Calculated properties

Interstitial H next to interstitial N in 4H-SiC (P63mc) (in its lowest form at each charge) was studied in r2SCAN (remark: not checked against measurements), where its lowest principal value of the force dipole tensor at defect charge q = +1, Fermi level at the top of the valence band (positive when it dilates the crystal) equals 7.5 eV, its intermediate principal double-force moment of the defect (elastic dipole, positive = expansive), charge +1, Fermi level at the top of the valence band equals 12.5 eV and its largest principal elastic dipole component, q = +1, Fermi level referenced to and set at the VBM (positive sign for lattice dilation) equals 31.9 eV.
Within CCSD(T)//ωB97X-D3(BJ), the gas-phase dissociative ionization e⁻ + BF3(SMe2) → BF2(SMe2)⁺ + F + 2 e⁻ (remark: not checked against measurements) is found to have a thermochemical reaction threshold ΔE(0 K) of 12.45 eV.